Computed values

non-crystalline InGaZnO4 formed by cooling at 270 kelvin per picosecond, In atom (neighbours O at 2.10, 2.11, 2.12, 2.12 and 2.29 Å; nearest metal Ga at 3.33 Å; 2.24 Å from the defect) at an O vacancy (charge +2; the missing O was bonded to 3 In and 1 Ga; nearest metals In at 2.0 Å, In at 2.2 Å, Ga at 2.8 Å, In at 2.8 Å and In at 3.5 Å) by LAK ΔSCF on r2SCAN geometries (remark: not checked against measurements; a learned potential made the glass; the structure isn't a minimum in HSE06; includes a lasting rearrangement of the glass; without the cell's charged background, about 0.2 eV higher per unit of positive charge) => In 3d XPS binding energy shift vs. the mean over In atoms in the defect-free film 0.15 eV
Al3Li [Pm-3m], Al-Li divacancy by PBEsol + transition-state theory with r2SCAN vibrations (remark: the same calculation in r2SCAN missed its lab check on diffusion in compounds; its lowest form is 2 × Li vacancy plus Li on Al's site) => log10 of the defect diffusion coefficient in cm²/s at 300 °C -7.4
gaseous MoI5, name: molybdenum pentaiodide by B2GP-PLYP-D3(BJ)//ωB97X-D3(BJ) (remark: not checked against measurements) => first vertical ionization energy 7.80 eV, electron affinity E(optimized neutral) − E(optimized anion) 3.68 eV
the reaction TiI4* + AlCl3* → AlCl3I* + TiI3* on Al-terminated γ-TiAl(110) by harmonic transition-state theory on r2SCAN+rVV10//rev-vdW-DF2 (remark: the same calculation in rev-vdW-DF2 missed its lab check on barriers; the energy of spin polarization is rev-vdW-DF2's; DFT didn't follow the whole path; the slab's lower magnetic state isn't used) => log10 of the reverse reaction rate per site in s⁻¹ at unit coverages and 300 °C 3.4
Ti(OMe)4 adsorbed on Si(100)-(2×1), with one H on each dimer atom, 0.85 intact molecules per nm² by RPBE-D3//r2SCAN+rVV10 (remark: not checked against measurements; counts from the monomer, though the vapour can be largely dimers) => Ead (negative values indicate attraction to the surface) -0.53 eV
In-Ga-Zn oxide (amorphous, 4:2:3 metal atomic ratio), Ga atom (neighbours O at 1.81, 1.84, 1.86 and 1.86 Å; nearest metal In at 3.04 Å), pristine, quenched model 2 by LAK ΔSCF on r2SCAN geometries (remark: not checked against measurements; a learned potential made the glass) => Ga 2p XPS binding energy shift vs. the mean over Ga atoms in the defect-free film 0.02 eV
*CHCHCHCHCHO → *CHCHCCHCHO + *H over Ru(0001) by RPBE//rev-vdW-DF2 (remark: not checked against measurements) => energy of reaction with all species adsorbed separately -0.28 eV
the aqueous cleavage of the Si-O bond of Si(OH)2F-OSi(OH)3 (a cluster model of SiO2) by water (helped by F⁻), 3 further explicit waters, etchant at 1 mol/L, associative path by r2SCAN-D4/SMD//B3LYP-D4 (remark: this method missed its lab check; in ωB97M-V/SMD it lies below a neighboring minimum, so is no barrier from that side) => Gibbs free energy of the first transition state (Si-O bond formation) relative to the separated reactants at 25 °C 6.7 kJ mol⁻¹
O-deficient, Al-doped monoclinic HfO2 (P21/c), 6.25% of cation sites holding Al and 1.56% of O sites empty for charge neutrality, on a (001) polar-phase template at -1% epitaxial strain, in its own energetically favored orientation, one Hf30Al2O63 quasirandom configuration by r2SCAN (remark: not checked against measurements) => pseudocubic short-axis length 4.960 angstrom, length of the middle pseudocubic axis 5.191 angstrom, long-axis lattice parameter of the pseudocubic cell 5.306 angstrom
methylated amorphous SiO2 with 2.8 × 10¹⁴ Si-CH3/cm² and 1.4 × 10¹⁴ OH/cm² (SiOCH model), reaction O-H* + Ru(EtCp)(dmpd) → O-Ru(EtCp)* + Hdmpd (Ru(EtCp)(dmpd) = (2,4-dimethylpentadienyl)(ethylcyclopentadienyl)ruthenium) at a full inhibitor layer of bis(dimethylamino)dimethylsilane (bound by SiMe2(NMe2)2 + H* → SiC4H12N* + C2H7N; 0.7 per nm²), supercell area of 1.45 nm² by r2SCAN+rVV10 (remark: not checked against measurements; one patch of a glass that a learned potential made; the slab may have a lower form) => final-state energy with products adsorbed, relative to reactants at infinite separation 0.20 eV, reaction energy between isolated reactants and isolated products 1.87 eV
AsGa, F at the As position (FAs), defect charge +2, F in a relaxed off-site position, scattering by free carriers excluded, 1e20 defects per cm³ by r2SCAN + T-matrix and Boltzmann transport (remark: this method missed its lab check on dopants that give free carriers) => average phonon-defect scattering rate at 0.5 THz due to the mass difference only 0.0068 ns⁻¹, average phonon-defect scattering rate at 1 THz due to the mass difference only 0.12 ns⁻¹, average phonon-defect scattering rate at 1.5 THz due to the mass difference only 0.69 ns⁻¹, average phonon-defect scattering rate at 2 THz due to the mass difference only 3.7 ns⁻¹, average phonon-defect scattering rate at 3 THz due to the mass difference only 17 ns⁻¹, average phonon-defect scattering rate at 4 THz due to the mass difference only 5.7 ns⁻¹
CH2C/NiSi(111) adsorption system (Ni/Si-terminated, precovered with 13.0 Si atoms nm⁻²), A = 1.16 nm² by RPBE//rev-vdW-DF2 (remark: the same calculation in rev-vdW-DF2 missed its lab check on clean surfaces) => formation energy relative to CH4(g) and H2(g) 2.88 eV, change in adsorption energy relative to the clean surface (positive = weaker binding) 0.29 eV
Nb–Hg pair (neutral atoms, isolated), ΔE = E_pair − ΣE_atom, lowest electronic state identified by scalar-relativistic LDA (remark: not checked against measurements) => interaction energy at a separation of 0.8 Å 710.3 eV, interaction energy at a separation of 0.9 Å 430.0 eV, interaction energy at a separation of 1 Å 266.9 eV, interaction energy at a separation of 1.1 Å 169.6 eV, interaction energy at a separation of 1.2 Å 109.7 eV, interaction energy at a separation of 1.3 Å 71.93 eV
CH3NCHC(CH2)O* -> CH3NCC(CH2)O* + H* on δ-Ni2Si(100) with Ni termination, in the b < a < c setting by r2SCAN+rVV10//rev-vdW-DF2 (remark: not checked against measurements) => energy of reaction with all species adsorbed separately 0.71 eV
clean Ir(111), surface Ir atom (bonded to 9 Ir, and to Ga of the adsorbate; level with the adsorbate-free surface's top heavy atom; one of 3 alike) beside reacted GaMe3 (split into CH3Ga (on Ir) and 2 × CH3 (on Ir)), coverage = 0.98/nm2 by RPBE ΔSCF on r2SCAN+rVV10 geometries (remark: its lab check passed, but had no case like this; other products may be lower) => Ir 4f7/2 BE (vs. EF, one-point calibration to experiment) 60.31 eV, Ir 4f7/2 BE shift from the substrate signal -0.50 eV
zinc-blende InAs [F-43m], Sn on As's site, charge -1, no free-carrier scattering, 1e20 defects/cm³ by HSE06 (partly with r2SCAN force constants) + T-matrix and Boltzmann transport (remark: the same calculation in r2SCAN missed its lab check on dopants that give free carriers; the defect's scattering is probably a little low) => ⟨τph-def⁻¹⟩ at 0.5 THz 0.039 ns⁻¹, ⟨τph-def⁻¹⟩ at 1 THz 1.5 ns⁻¹, ⟨τph-def⁻¹⟩ at 1.5 THz 66 ns⁻¹, ⟨τph-def⁻¹⟩ at 2 THz 33 ns⁻¹
amorphous In-Ga oxide (In:Ga = 1:2), O atom (bonded to 3 Ga; 3.16 Å from the defect) at an O vacancy (charge 0; the missing O was bonded to 1 In and 2 Ga; nearest metals Ga at 1.6 Å, Ga at 1.8 Å, In at 2.2 Å, Ga at 3.2 Å and Ga at 3.5 Å) by HSE06 on r2SCAN geometries (remark: such values missed their lab check; a learned potential made the glass) => ¹⁷O C_Q 4.71 MHz
the gas-phase dissociative ionization e⁻ + SeO2Br → SeO2⁺ + Br + 2 e⁻ by ωB97M-V//ωB97X-D3(BJ) (remark: not checked against measurements) => thermochemical threshold at 0 K 11.65 eV
adsorbed SiO on Si-terminated Mo3Si(110) by r2SCAN+rVV10//rev-vdW-DF2 (remark: the same calculation in rev-vdW-DF2 missed its lab check) => adsorption energy, with more negative values meaning stronger binding -3.11 eV, ΔE_form with H2O, SiH4 and H2 gases as the energy reference -1.36 eV
(111) superlattice composed of the perovskites SrTiO3 and LaScO3, period of 3 + 1 cation planes, relaxed to zero stress, space group P1, axes apc ≤ bpc ≤ cpc by r2SCAN+rVV10 (remark: this method missed its lab check; the cell is polar, so this may be a frozen ferroelectric's response; its symmetry isn't settled; omits the quantum motion that keeps real SrTiO3 non-polar) => wavenumber of the soft transverse optical phonon polarised along a 151 1/cm, ω_soft (E ∥ b) 21 1/cm, frequency of the c-polarised soft phonon 176 1/cm, soft-mode share of the a-axis lattice permittivity 0.29, fraction of the b-axis ionic permittivity due to the soft mode 0.12, soft-mode fraction of the ionic dielectric constant along c 0.18
cubic Laves phase Au2Pb, geometry optimized at the r²SCAN level by LAK + Boltzmann transport with a constant mean free path (remark: the same calculation in r2SCAN missed its lab check) => normal Hall coefficient at 295 K (low field, negative for n-type conduction) 4.43 ×10⁻¹⁰ m³/C
orthorhombic Pca2_1 ZrO2 with Al and Ga on 3.12% and 3.12% of the cation sites and compensating V_O on 1.56% of the O sites, fully relaxed Zr30AlGaO63 supercell, one special quasi-random structure by HSE06 => mean static dielectric constant at fixed strain 27.4, static relative permittivity εr along the long axis a at constant strain 20.8, b-axis static k value at fixed strain 28.0, εcc(0) at fixed strain, c being the polar axis 33.5
F-covered Pt(111) (8.4 F atoms per nm² on the terrace), etch step *PtF5 + *F → PtF6(g) (the Pt is an adatom, and takes F from the terrace), cell area 1.07 nm² by RPBE//r2SCAN+rVV10 (remark: not checked against measurements; its electronic state is in doubt; the initial surface has a lower form; the open-shell product is less sure) => reaction energy including product desorption 0.06 eV
amorphous HfO2 on amorphous InGaZnO4, O atom (bonded to 1 Ga at 1.97 Å and 2 In at 2.12 to 2.17 Å; 2.0 Å into the amorphous InGaZnO4 from the interface) in a stack by PBEsol ΔSCF on HSE06 geometries (remark: atoms' shifts narrowly missed their lab check; one small model of the interface) => oxygen 1s binding energy minus its average over the interior of the amorphous InGaZnO4 layer -0.08 eV, initial-state component of the oxygen 1s chemical shift from the mean peak position inside the amorphous InGaZnO4 0.10 eV, screening contribution to the O 1s binding energy shift relative to the average in the amorphous InGaZnO4 interior -0.18 eV